We ran DFT-r2SCAN on the neutral point defect V_W (6-fold site) in Ta2WAlC2 in P3m1 (supercell size: 48 atoms) and found that its mean outward relaxation of the nearest neighbours around the defect is -0.008 Å and its largest displacement of a host atom is 0.079 Å.
We ran DFT-r2SCAN on the neutral point defect Al_Sb (site 1 of 7) in InGa3Al3Sb7 in P1 (supercell size: 28 atoms) and found that its mean outward relaxation of the nearest neighbours around the defect is -0.071 Å and its largest displacement of a host atom is 0.165 Å.
We ran DFT-r2SCAN on the neutral point defect V_Y (site 2 of 2) in Y3RhPd2In2Sn in Cm (supercell size: 27 atoms) and found that its mean outward relaxation of the nearest neighbours around the defect is -0.057 Å and its largest displacement of a host atom is 0.364 Å.
When the neutral point defect V_Se (site 2 of 5) in In5Ga3Te3Se5 in P1 (supercell size: 32 atoms) is calculated with r2SCAN+D3(BJ), the mean outward relaxation of the nearest neighbours around the defect is -0.153 Å and the largest displacement of a host atom is 0.519 Å.
When the neutral point defect Zn_Cu in Mg2Cu3Zn in P63/mmc (supercell size: 36 atoms) is calculated with DFT-r2SCAN, the mean outward relaxation of the nearest neighbours around the defect is 0.022 Å and the largest displacement of a host atom is 0.036 Å.
When the neutral point defect V_Sc in Li2ScMnSe4 in P2/m (supercell size: 32 atoms) is calculated with DFT-r2SCAN, the mean outward relaxation of the nearest neighbours around the defect is 0.028 Å and the largest displacement of a host atom is 0.187 Å.
When the neutral point defect V_C (next to 3 Hf and 3 Nb) in Hf2NbC3 in P-3m1 (supercell size: 24 atoms) is calculated with DFT-r2SCAN, the mean outward relaxation of the nearest neighbours around the defect is 0.077 Å and the largest displacement of a host atom is 0.097 Å.
We ran DFT-r2SCAN on a neutral Ir vacancy (site 3 of 3) in MgMo4Ir5 in P4/mmm (40-atom cell) and found that its mean outward relaxation of the nearest neighbours around the defect is -0.019 Å and its largest displacement of a host atom is 0.101 Å.
When the neutral point defect V_Ta (14-fold site) in Ta8Pt in I4/mmm (supercell size: 27 atoms) is calculated with DFT-r2SCAN, the mean outward relaxation of the nearest neighbours around the defect is -0.029 Å and the largest displacement of a host atom is 0.173 Å.
When a neutral Ga vacancy (6-fold site) in YPtGa4 in P21/m (24-atom cell) is calculated with DFT-r2SCAN, the mean outward relaxation of the nearest neighbours around the defect is -0.213 Å and the largest displacement of a host atom is 0.332 Å.
When the neutral point defect V_As (next to 2 Ga and 2 In) in In3Ga3P4As2 in Pmm2 (supercell size: 24 atoms) is calculated with DFT-r2SCAN, the mean outward relaxation of the nearest neighbours around the defect is -0.171 Å and the largest displacement of a host atom is 1.161 Å.
We ran DFT-HSE06 on the neutral point defect P_Cd in BaCdP2O7 (barium cadmium pyrophosphate) in P-1 (supercell size: 44 atoms) and found that its mean outward relaxation of the nearest neighbours around the defect is 0.098 Å and its largest displacement of a host atom is 0.460 Å.
We ran r2SCAN+rVV10 on the neutral point defect Ti_Mo (site 2 of 3) in TiMo3Te8 in Pmm2 (supercell size: 24 atoms) and found that its mean outward relaxation of the nearest neighbours around the defect is 0.007 Å and its largest displacement of a host atom is 0.046 Å.
We ran DFT-r2SCAN on the neutral point defect In_As in Ta4InC2As in P-6m2 (supercell size: 32 atoms) and found that its mean outward relaxation of the nearest neighbours around the defect is 0.121 Å and its largest displacement of a host atom is 0.126 Å.
We ran r2SCAN+D3(BJ) on the neutral point defect V_Se (site 7 of 7) in Ga4Al4TeSe7 in P3m1 (supercell size: 48 atoms) and found that its mean outward relaxation of the nearest neighbours around the defect is -0.302 Å and its largest displacement of a host atom is 0.304 Å.
When a neutral Ni vacancy in CoPtNiSi6 in P3m1 (36-atom cell) is calculated with DFT-r2SCAN, the mean outward relaxation of the nearest neighbours around the defect is -0.095 Å and the largest displacement of a host atom is 0.249 Å.
We ran DFT-r2SCAN on the neutral point defect V_C (next to 3 Si and 1 W) in WTiSi3C5 in P3m1 (supercell size: 40 atoms) and found that its mean outward relaxation of the nearest neighbours around the defect is -0.133 Å and its largest displacement of a host atom is 0.368 Å.
We ran DFT-r2SCAN on the neutral point defect Si_Pd in Hf3Pd4Ge2Si2 in C2/m (supercell size: 33 atoms) and found that its mean outward relaxation of the nearest neighbours around the defect is -0.029 Å and its largest displacement of a host atom is 0.236 Å.
When a neutral Li vacancy (12-fold site) in Li3PrSb2 in P-3m1 (36-atom cell) is calculated with DFT-PBEsol, the mean outward relaxation of the nearest neighbours around the defect is -0.032 Å and the largest displacement of a host atom is 0.163 Å.
When the neutral point defect Au_Y in Ca2YAu3 in Cmmm (supercell size: 24 atoms) is calculated with DFT-r2SCAN, the mean outward relaxation of the nearest neighbours around the defect is 0.553 Å and the largest displacement of a host atom is 0.620 Å.
We ran DFT-r2SCAN on the neutral point defect W_Ru (site 1 of 4) in Ta2WRu9 in P4/mmm (supercell size: 48 atoms) and found that its mean outward relaxation of the nearest neighbours around the defect is 0.034 Å and its largest displacement of a host atom is 0.155 Å.
When a neutral Mg-on-La antisite in MgLaNi2Si2 in P-3m1 (24-atom cell) is calculated with DFT-r2SCAN, the mean outward relaxation of the nearest neighbours around the defect is -0.032 Å and the largest displacement of a host atom is 0.159 Å.
When the neutral point defect V_As (3-fold site) in Ba2Cd2As3 in C2/m (supercell size: 42 atoms) is calculated with DFT-r2SCAN, the mean outward relaxation of the nearest neighbours around the defect is -0.170 Å and the largest displacement of a host atom is 0.680 Å.
When the neutral point defect V_Ga in SrPd2Ga3 in P6/mmm (supercell size: 36 atoms) is calculated with DFT-r2SCAN, the mean outward relaxation of the nearest neighbours around the defect is 0.006 Å and the largest displacement of a host atom is 0.086 Å.